First-principles data

At the DFT (PBEsol) level, CrTi<sub>5</sub>ZrN<sub>7</sub> (I4mm) (under +1.2% shear between [001] and [100]) shows a net magnetic moment of 0.1 μB/atom.
According to MACE-MPA-0 (machine-learned potential), Ta<sub>3</sub>WVC<sub>5</sub> (Imm2) ((001) plane strained biaxially by +2%) has an energy relative to the unstrained cell of 15.90 meV/atom and a mean in-plane stress, positive in tension of 11.62 GPa.
At the DFT (PBEsol) level, Ga2AlAs3 (P3m1) (-1.5% biaxial strain in the (0001) plane) shows an energy relative to the unstrained cell of 5.361 meV/atom and a mean in-plane stress, positive in tension of -2.526 GPa.
According to DFT (PBEsol), MoGeSi (I4mm) (-1.5% [001] uniaxial strain) (remark: doubtful) has a density of states within about 0.2 eV of the Fermi level of 0.103 states/eV per atom.